Calculated properties

NbCs4SbS3 (R3m, #160) was studied in r2SCAN+rVV10, where its density equals 3.88 g/cm³, its energy above competing phases equals 120 meV/atom and its cohesive energy equals 3.54 eV/atom.
A P-on-S substitution (PS) in Al2ZnCuLiS5 (C2221, #20) was studied in r2SCAN, against HSE06's band edges, where its dopant acceptor level above the valence-band top equals 0.48 eV and its defect's deepest level, from the nearer band edge equals 0.48 eV.